At the r²SCAN level, perovskite YTiO3 (Pnma) shows an elastic shear modulus of 84 GPa and an elastic modulus of 219 GPa.

At the r²SCAN level, Al₈ScCa₃ (P-4m2) shows an elastic shear modulus of 52 GPa and an elastic modulus of 124 GPa.

In experiments on YVO4 (I41/amd), the Young's modulus is 133 GPa. At the r²SCAN level, YVO4 (I41/amd) shows an elastic shear modulus of 53 GPa and an elastic modulus of 141 GPa.

According to r²SCAN, SrS₂ (I4/mcm) has an elastic shear modulus of 31 GPa and an elastic modulus of 78 GPa.

At the r²SCAN level, beta-Mg2P2O7 (C2/m) shows an elastic shear modulus of 70 GPa and an elastic modulus of 179 GPa.

At the r2SCAN+rVV10 level, SnAg₂F₇ (C2/c) shows an elastic shear modulus of 8 GPa and an elastic modulus of 22 GPa.

At the r²SCAN level, Al₅Si (Cmmm) shows an elastic shear modulus of 32 GPa and an elastic modulus of 85 GPa.

According to r²SCAN, Al₂Ca₅ (Ibam) has an elastic shear modulus of 19 GPa and an elastic modulus of 47 GPa.

At the r²SCAN level, YMn8Fe4 (Cm) shows an elastic shear modulus of 65 GPa and an elastic modulus of 154 GPa.

At the r²SCAN level, Sc₂O₂Se (P6₃/mmc) shows an elastic shear modulus of 72 GPa and an elastic modulus of 183 GPa.

At the r²SCAN level, GaZr₃O (Cmcm) shows an elastic shear modulus of 78 GPa and an elastic modulus of 199 GPa.

According to r²SCAN, GaMn₂Ge (P4/mmm) has an elastic shear modulus of 28 GPa and an elastic modulus of 76 GPa.

At the r²SCAN level, GaCo₄Fe₃ (P4/mmm) shows an elastic shear modulus of 115 GPa and an elastic modulus of 291 GPa.

According to r²SCAN, Ni₄Ti₃As₄ (Pm) has an elastic shear modulus of 75 GPa and an elastic modulus of 193 GPa.

At the r2SCAN+U level, VTaO₄ (I4₁md) shows an elastic shear modulus of 105 GPa and an elastic modulus of 274 GPa.

According to r2SCAN+rVV10, MgKAs (P4/nmm) has an elastic shear modulus of 20 GPa and an elastic modulus of 51 GPa.

According to r²SCAN, ScLiO₂ (I4₁/amd) has an elastic shear modulus of 87 GPa and an elastic modulus of 214 GPa.

In the lab, Si (Fd-3m) shows a shear modulus of 68.9 GPa and a Young's modulus of 170 GPa (single crystal, LSI chip). According to r2SCAN+rVV10, diamond cubic Si (Fd-3m) (no spin) has an elastic shear modulus of 68.1 GPa and an elastic modulus of 166 GPa.

According to r2SCAN+U, MnK₂O₄ (Pnma) has an elastic shear modulus of 14 GPa and an elastic modulus of 36 GPa.

According to r2SCAN+rVV10, TaCuF₆ (P4₂/mcm) has an elastic shear modulus of 13 GPa and an elastic modulus of 36 GPa.

According to r2SCAN+rVV10, BaSe₂S (P-42₁m) has an elastic shear modulus of 22 GPa and an elastic modulus of 54 GPa.

At the r²SCAN level, ErNbSi (P4/nmm) shows an elastic shear modulus of 53 GPa and an elastic modulus of 138 GPa.

According to r²SCAN, SnIn₂ZnN₄ (I-42m) has an elastic shear modulus of 61 GPa and an elastic modulus of 159 GPa.

According to r2SCAN+rVV10, TcRb₂Cl₆ (Fm-3m) has an elastic shear modulus of 11 GPa and an elastic modulus of 27 GPa.